Computed values

1. Si0.90625Sn0.09375/Si0.53125Ge0.46875 on Si0.5Ge0.5(001): HSE06 + SOC electron barrier from the first layer into the second 0.217 eV, hole barrier from the first layer into the second -0.101 eV, calculated first layer's gap 0.839 eV, calculated second layer's gap 0.955 eV
2. junction between In₀.₆₂₅Al₀.₃₇₅As₀.₉₃₇₅P₀.₀₆₂₅ and GaSb, (001) orientation, at the in-plane lattice constant of GaSb: HSE06 + SOC electron barrier from the first layer into the second 0.415 eV, hole barrier from the first layer into the second -0.655 eV, calculated first layer's gap 0.829 eV, calculated second layer's gap 0.589 eV
3. junction between In₀.₆₈₇₅Ga₀.₃₁₂₅As₀.₅P₀.₅ and InP, (110) orientation, at the in-plane lattice constant of InP: HSE06 + SOC electron barrier from the first layer into the second 0.178 eV, hole barrier from the first layer into the second 0.279 eV, calculated first layer's gap 0.928 eV, calculated second layer's gap 1.38 eV
4. In0.0625Al0.9375P/In0.375Ga0.625P on Al0.5625Ga0.4375As(001): HSE06 + SOC electron barrier from the first layer into the second 0.449 eV, hole barrier from the first layer into the second -0.419 eV, calculated first layer's gap 1.90 eV, calculated second layer's gap 1.93 eV